First-principles data

With r2SCAN, we obtain for Ag13Zn3 (space group Amm2) an avg. Bader charge (Ag) of -0.07 e and an avg. Bader charge (Zn) of 0.30 e.

Calculations on LiInF4 (space group Pbcn) with r2SCAN yield an avg. Bader charge (Li) of 0.92 e, an avg. Bader charge (In) of 2.22 e and an avg. Bader charge (F) of -0.78 e.

With r2SCAN+rVV10, we obtain for K2AsBr5 (space group I4mm) an avg. Bader charge (K) of 0.87 e, an avg. Bader charge (As) of 1.02 e and an avg. Bader charge (Br) of -0.55 e.

Calculations on Mg8Pt4B (space group Fd-3m) with r2SCAN yield an avg. Bader charge (Mg) of 1.54 e, an avg. Bader charge (Pt) of -3.12 e and an avg. Bader charge (B) of 0.16 e.

With r2SCAN, we obtain for CaSc2O4 (space group Cmcm) an avg. Bader charge (Ca) of 1.57 e, an avg. Bader charge (Sc) of 2.06 e and an avg. Bader charge (O) of -1.42 e.

With r2SCAN+rVV10, we obtain for Sr6Bi2SbP (space group P21/c) an avg. Bader charge (Sr) of 1.39 e, an avg. Bader charge (Bi) of -2.06 e, an avg. Bader charge (Sb) of -2.08 e and an avg. Bader charge (P) of -2.14 e.

Calculations on La2NiAs2 (space group P63/mmc) with r2SCAN yield an avg. Bader charge (La) of 1.62 e, an avg. Bader charge (Ni) of -0.35 e and an avg. Bader charge (As) of -1.44 e.

Calculations on SmFe4P12 (space group Im-3) with r2SCAN yield an avg. Bader charge (Sm) of 1.73 e, an avg. Bader charge (Fe) of 0.27 e and an avg. Bader charge (P) of -0.24 e.

Calculations on Ru2Rh9Pt (space group P4/mmm) with r2SCAN yield an avg. Bader charge (Ru) of 0.23 e, an avg. Bader charge (Rh) of -0.01 e and an avg. Bader charge (Pt) of -0.35 e.

Calculations on BaSc2As2 (space group I4/mmm) with r2SCAN+rVV10 yield an avg. Bader charge (Ba) of 1.31 e, an avg. Bader charge (Sc) of 1.38 e and an avg. Bader charge (As) of -2.03 e.

Calculations on Pu3SnH (space group Pm-3m) with r2SCAN yield an avg. Bader charge (Pu) of 0.73 e, an avg. Bader charge (Sn) of -1.52 e and an avg. Bader charge (H) of -0.68 e.

With r2SCAN+rVV10, we obtain for KLaSe2 (space group R-3m) an avg. Bader charge (K) of 0.80 e, an avg. Bader charge (La) of 1.86 e and an avg. Bader charge (Se) of -1.33 e.

With r2SCAN, we obtain for Sc4Co2NiIr (space group R-3m) an avg. Bader charge (Sc) of 1.51 e, an avg. Bader charge (Co) of -1.09 e, an avg. Bader charge (Ni) of -1.53 e and an avg. Bader charge (Ir) of -2.31 e.

Calculations on SrLaTiO4 (space group Aem2) with r2SCAN+U yield an avg. Bader charge (Sr) of 1.58 e, an avg. Bader charge (La) of 2.07 e, an avg. Bader charge (Ti) of 2.03 e and an avg. Bader charge (O) of -1.42 e.

With r2SCAN+U+rVV10, we obtain for NiTeO4 (space group Imma) an avg. Bader charge (Ni) of 1.40 e, an avg. Bader charge (Te) of 3.39 e and an avg. Bader charge (O) of -1.20 e.

Calculations on ScTaSn (space group P4/nmm) with r2SCAN yield an avg. Bader charge (Sc) of 1.48 e, an avg. Bader charge (Ta) of 0.17 e and an avg. Bader charge (Sn) of -1.65 e.